{"formula": "Hf2NbCN2", "sg": "Immm", "xc": "WC", "average DOS within approximately ±0.2 eV of the Fermi level [states/eV per atom]": 0.309}